HSE gives H_i close to the Si(001)–SiO$_{2}$ boundary (d = 0.4 Å from interface 1 into a-SiO$_{2}$, bonding: 1 O (q = +1), 1 Si (q = -1)) (remark: one site in one model; a metastable level; its rebonding leaves an atom further out short of a bond; this method missed its lab check; includes rebonding) a vertical transition level relative to the Si valence band maximum, q = 0 → +1 of 0.15 eV, a relaxation energy after the vertical transition from charge 0 to +1 of 0.80 eV and an offset ΔQ of the potential energy minima in the configuration coordinate diagram, +1/0 of 7.6 amu^½ Å.